Q: What does GGA-PBEsol give for a (010)-oriented surface of C1 Ge1 Si2 [Cm] (slab thickness = 8.6 Å)?
A: The work function is 4.66 eV.

Task: estimate the SevenNet-0 (machine-learned potential) result for ordered Cs₀.₅K₁.₅PbO₃ [Pm] (remark: doubtful: the cell and its end members may not have kept one structure).
Answer: mixing energy relative to Cs₂PbO₃ and K₂PbO₃ in the Cmcm structure -3.675 meV/atom

Task: estimate the DFT-LDA result for neutral oxygen in an interstitial position in ZnSnN₂ (zinc tin nitride) [P6̄m2] (periodic cell with 32 atoms).
Answer: electronic DOS in a window of about ±0.4 eV centered on the Fermi energy 0.119 states/eV per atom

Task: estimate the DFT-LDA result for a neutral vacant tin site in D019 Mg₃Sn (periodic cell with 24 atoms).
Answer: electronic DOS in a window of about ±0.4 eV centered on the Fermi energy 0.433 states/eV per atom